Simulation summary

| formula | space group | theory | remark | net moment [μB per atom] |
|---|---|---|---|---|
| Er5Al | P-62m | r2SCAN+rVV10 | 4f moments left out; the magnetic order is undecided | 0.11 |
| Ba2PdO3 | Immm | rev-vdW-DF2 | - | 0.00 |
| NbTe5 | Cmcm | vdW-DF3-opt2 | - | 0.00 |
| Ba4P | Fdd2 | r2SCAN | - | 0.19 |